DFT results

Calculations on the recoil ejection of F from the surface of initially bare Si(100), with buckled dimers (p(2×2)), then modified (added HF: 3.4 per nm²) (kick along the outward normal to the F atom, which has 1 F-Si bond to the surface and is outermost, 1.18 nm² cell at 0 K) with r²SCAN (remark: this method missed its lab check on differences between elements' cohesive energies) yield an unrelaxed removal energy of neutral F (all atoms fixed) of 5.80 eV.